DFT results

Calculations on the gas-phase reaction TiCl3(NHEt) → TiCl3(NH2) + C2H4 with PBE0-D3(BJ) (remark: not checked against measurements) yield an enthalpy change of the reaction at 298 K of 98.1 kJ/mol and an entropy change of the reaction at 298 K and 1 bar of 165 J/(mol K).

Calculations on the gas-phase reaction Al(CH3CH(CH3)O)(CH3)2 + B(OH)(OSiH3)2 → Al(OB(OSiH3)2)(CH3)2 + CH3CH(CH3)OH (second reactant: a molecular model of boron's hydroxyl; surface modeled: silica) with CCSD(T)//ωB97X-D3(BJ) (remark: not checked against measurements; the pair has a much lower bound form, so the molecule may stay on the site instead; the new group bends back onto the metal, which a surface may not allow) yield a ΔH of reaction at 298 K of -11.2 kJ/mol.

Calculations on the gas-phase reaction SiMe3(OEt) + NH3 → SiMe2(NH2)(OEt) + CH4 with r2SCAN-D4//PBE0-D3(BJ) yield an enthalpy change of the reaction at 298 K of -67.5 kJ/mol.

With ωB97M(2)//PBE0-D3(BJ), we obtain for the gas-phase reaction Mo(N(CH3)2)4 → Mo(N(CH3)2)3 + N(CH3)2 (remark: not checked against measurements) a molar reaction enthalpy at 298 K of 315.9 kJ/mol.

With r2SCAN-D4//PBE0-D3(BJ), we obtain for the gas-phase reaction BH2N(C(CH3)(NCH(CH3)2))(CH(CH3)2) → CH3CH(CH3)NC(CH3)NC(CH3)CH3 + BH3 (remark: not checked against measurements) a molar reaction enthalpy at 298 K of 241.2 kJ/mol.

With rev-vdW-DF2//PBE0-D3(BJ), we obtain for the gas-phase reaction SiI3N(CH3)2 → CH3NCH2 + SiHI3 (remark: not checked against measurements) a molar reaction enthalpy at 298 K of 151.6 kJ/mol.

Calculations on the gas-phase reaction La(iPrCp)3 + NH3 → La(iPrCp)2(NH2) + iPrCpH with PBE0-D3(BJ) (remark: not checked against measurements) yield an enthalpy change of the reaction at 298 K of 128.5 kJ/mol and an entropy change of the reaction at 298 K and 1 bar of 74 J/(mol K).

Calculations on the gas-phase reaction MoCpMe(CO)3 + NH3 → MoCp(NH2)(CO)3 + CH4 with ωB97M-V//PBE0-D3(BJ) (remark: not checked against measurements) yield an enthalpy change of the reaction at 298 K of -2.9 kJ/mol, a reaction Gibbs free energy at 298 K and 1 bar of -1 kJ/mol, a reaction Gibbs free energy at 500 K and 1 bar of 1 kJ/mol and a reaction Gibbs free energy at 700 K and 1 bar of 3 kJ/mol.

With ωB97M-V//ωB97X-D3(BJ), we obtain for Ir(CH2CHCH2)(CO)2 + HCl → IrH(CH2CHCH2)Cl(CO)2 (gas phase, oxidative addition) (remark: this method missed its lab check on transition metals' reaction enthalpies; the path may end in a higher isomer of the product) a ΔH of reaction at 298 K of -84.7 kJ/mol, a ΔG of reaction at 100 °C and 1 bar of -26.9 kJ/mol, a ΔG of reaction at 200 °C and 1 bar of -11.2 kJ/mol, a ΔG of reaction at 300 °C and 1 bar of 4.4 kJ/mol and a ΔG of reaction at 400 °C and 1 bar of 19.9 kJ/mol.

Calculations on Rh(CH2CHCH2)(CO)2 + Zn(C2H5)2 → Rh(C2H5)(CO)2 + Zn(CH2CHCH2)(C2H5) (gas-phase ligand exchange) with r2SCAN-D4//ωB97X-D3(BJ) (remark: not checked against measurements) yield a ΔH of reaction at 298 K of 93.0 kJ/mol.

With r2SCAN-D4//PBE0-D3(BJ), we obtain for the gas-phase reaction Hf(MeCp)(OiPr)3 → Hf(MeCp)(OH)(OiPr)2 + propene (remark: not checked against measurements) an enthalpy change of the reaction at 298 K of 73.8 kJ/mol.

Calculations on the gas-phase ligand exchange Co(CH2CHCH2)(CO)3 + SiH2Cl2 → CoH(CO)3 + SiHCl2CH2CHCH2 with ωB97M-V//ωB97X-D3(BJ) (remark: not checked against measurements) yield a ΔH of reaction at 298 K of 46.5 kJ/mol, a ΔG of reaction at 100 °C and 1 bar of 33.5 kJ/mol, a ΔG of reaction at 200 °C and 1 bar of 30.2 kJ/mol, a ΔG of reaction at 300 °C and 1 bar of 27.0 kJ/mol and a ΔG of reaction at 400 °C and 1 bar of 23.7 kJ/mol.

Calculations on the gas-phase reaction AlHMe2 + H2O → AlMe2(OH) + H2 with PBE0-D3(BJ) (remark: not checked against measurements) yield an enthalpy change of the reaction at 298 K of -123.4 kJ/mol and an entropy change of the reaction at 298 K and 1 bar of -23 J/(mol K).

Calculations on the gas-phase reaction Sn(NEt2)4 + NH3 → Sn(NH2)(NEt2)3 + HNEt2 with r2SCAN-D4//PBE0-D3(BJ) (remark: not checked against measurements) yield an enthalpy change of the reaction at 298 K of -8.1 kJ/mol.

Calculations on the gas-phase reaction Al(N(CH3)2)2(Me-amd) → Al(CH3NCH2)(N(CH3)2)(Me-amd) + H (Me-amd: N,N'-dimethylacetamidinate) with RPBE//PBE0-D3(BJ) (remark: not checked against measurements) yield a molar reaction enthalpy at 298 K of 340.7 kJ/mol.

Calculations on the protonolysis reaction SiH2I2(g) + HCOOH(g) → SiHI2OCHO(g) + H2(g) with PW6B95-D3(BJ)//ωB97X-D3(BJ) yield a ΔH of reaction at 298 K of -69.9 kJ/mol.